First-principles data

WMo2S5Te, isolated sheet / DFT (PBEsol) (remark: doubtful) / CBM depth below vacuum: 3.58 eV
orthorhombic ScNiGa2 (Cmcm, #63) / r2SCAN meta-GGA / computed band gap: 0.00 eV
triclinic LaFeAl11 (P-1, #2), neutral Al vacancy (next to 10 Al), 26-atom cell, μi = μi(pure element) / r2SCAN-L (remark: doubtful: it includes the strain energy of another functional's geometry) / formation energy: 0.19 eV
tetragonal Li2HgBr4 (I-4, #82) / PET-OMat-S (machine-learned potential) / B0: 11 GPa